Simulation summary

Q: What does rev-vdW-DF2//r2SCAN+rVV10 give for the reaction MgCp2 → Mg(C5H5)* + C5H5* (dissociative adsorption) on bare Ge(100)-p(2×2), buckled-dimer reconstruction (1.28 nm² surface cell) (remark: not checked against measurements)?
A: The precursor-state adsorption energy before reaction (negative = bound) is -0.76 eV, the energy change on going from the separated reactants to the product is -0.70 eV and the best-site reaction energy, separated reactants to product (best of the sites found) is -1.08 eV.

Task: estimate the HSE06-D3(BJ)//r2SCAN+rVV10 result for the etch step (*O)2SiF2 + HF(g) → (*O)SiF3 + *OH (HF breaking the Si-O back bond, with a neighbouring group of the surface as the proton's relay; once the site has reacted with 1 HF) on amorphous SiO₂ surface bearing 1.4 free OH groups per square nanometer (central Si with r(Si–F) = 1.58, 1.58 Å and r(Si–O) = 1.59, 1.61 Å before reaction, scissile bond 1.61 Å, A_cell = 1.45 nm²) (remark: not checked against measurements; one patch of a glass that a learned potential made; one site of one small amorphous model; the surface is metastable, as it has a lower form).
Answer: adsorption energy of the pre-reaction complex (negative if exothermic) -0.45 eV

Q: What does RPBE//r2SCAN+rVV10 give for the reaction O-H* + Hf(NMe2)4 → O-Hf(NMe2)3* + HNMe2 (first ligand exchange) on hydroxylated HfO₂(1̄11) of the monoclinic phase, with 2.3 terminal and 2.3 bridging OH groups and 2.3 H₂O per nm² (1.31 nm² supercell) (remark: not checked against measurements; includes a rearrangement of the surface)?
A: The energy of adsorption of the unreacted species (exothermic taken as negative) is 2.58 eV.